Calculated properties

According to r²SCAN, Mo_i diffusion in theta-Al2O3 (path: the lowest for long-range travel along one line, charge +2) (remark: a rival form or path lies close; the supercell may bias an open shell's anisotropy; not checked against measurements) has a strain derivative of the migration barrier for biaxial strain in the (001) plane (tensile positive) of -424 meV/% and a strain coefficient of the migration energy under uniaxial tension along [100] of -142 meV/%.
At the r²SCAN level, N on Si's site next to Pt on Si's site in diamond cubic Si (Fd-3m) (net spin 0 μB at charge +1 and 1 μB at charge 0) (remark: one charge is never the lowest (negative U); other motions may carry the capture; such barriers missed their lab check, and real ones can be far lower) shows a Marcus barrier for conduction-band electron capture by the +1 charge state of 0.33 eV.
At the RPBE//rev-vdW-DF2 level, the decomposition of Ta(CH3)3Cl2* to Ta(CH3)3Cl* + Cl* over aluminum-terminated Al3Ta(110) with preadsorbed hydrogen (17.2 atoms/nm²) (A = 1.4 nm²) (remark: the barrier may be too high, as the path starts above the reactants' lowest state; the surface itself rearranges; the layer rearranges into a higher form than its reference, and a lower one may exist; the search may have missed a lower arrangement of the layer; may include a further rebuilding of the surface; any barrier to entering the layer is left out) shows an ETS − E(gas-phase reactant) of 1.42 eV.
At the rev-vdW-DF2 level, Mg substituting for one N atom 0.8 Å below the N-terminated (10-11) surface of TaN in the ε phase (magnesium relaxes away from the ideal site) shows a h_Mg above the clean-surface top atomic plane of 1.03 Å, a distance of Mg from the ideal lattice position of 2.01 Å, a minimum Mg–N interatomic distance of 2.13 Å, a minimum Mg–Ta interatomic distance of 2.91 Å, a net charge on magnesium (Bader partitioning) of 1.07 e and a largest atomic displacement in the host lattice of 0.15 Å.
At the ωB97X-D3(BJ) level, the encounter complex in the gas-phase protolytic reaction of ZrF4 with H2O2 yielding Zr(OOH)F3 and HF (singlet state) shows a Zr-F internuclear distance for the bond broken in going from reactants to products of 1.95 Å, a Mayer bond order of the Zr–F bond broken in the reaction of 0.78, a H-O internuclear distance for the bond broken in going from reactants to products of 0.98 Å, a Mayer bond order of the H–O bond broken in the reaction of 0.94, a d(Zr–O) for the bond formed by the reaction of 2.41 Å and a bond order (Mayer) of the Zr–O bond formed on going from reactants to products of 0.26.
According to rev-vdW-DF2 on r2SCAN+rVV10 geometries, one O2 molecule on free-standing graphene with a divacancy (remark: r2SCAN+rVV10 missed its lab check on the few such cases measured; the molecule can also react with the sheet) has an energy of the physisorbed state relative to the separated adsorbate and surface of -0.131 eV.
According to one-shot HSE06 on r2SCAN+rVV10 orbitals and geometries, a free-standing (-111) film of 6 cation layers cut from monoclinic (P21/c) HfO2 (with 2 H2O taken up on each face, doped with 1 Si for Hf per 44 Å² cell, dopants in the outermost cation layer) (remark: not checked against measurements; includes a lasting rearrangement of the host) has an E_sol (α-cristobalite in, m-HfO2 out) of 0.980 eV per Si.
At the HSE06 level, the Ta–Y complex (Ta_Hf–Y_Hf) in monoclinic HfO2 (P21/c, #14) (lowest-energy configuration for each charge state) (remark: the supercell may bias an open shell's anisotropy; not checked against measurements) shows a thermodynamic transition level ε(+1/0) relative to the valence band maximum at a hydrostatic volumetric strain of -1.5% of 0.309 eV, a thermodynamic transition level ε(+1/0) relative to the valence band maximum at a hydrostatic volumetric strain of +1.5% of 0.317 eV, an ε(+1/0) − E_VBM at -2% biaxial (001) strain of 0.324 eV, an ε(+1/0) − E_VBM at +2% biaxial (001) strain of 0.340 eV, an ε(+1/0) − E_VBM under [100] uniaxial stress at -1% strain of 0.314 eV and an ε(+1/0) − E_VBM under [100] uniaxial stress at +1% strain of 0.299 eV.